Formula, Symmetry, Case, Method, Remark, Result
AgAuIn2, "Amm2, #38", with the lattice vectors of AgZnIn2, HSE, "doubtful: the k-mesh, or the interpolation on it, may be too coarse", density of states within about 0.2 eV of the Fermi level 0.282 states/eV per atom; mean Fermi velocity 12.25 10⁵ m/s
TiTa5C3, R3, -, SG4, -, density of states within about 0.2 eV of the Fermi level 0.523 states/eV per atom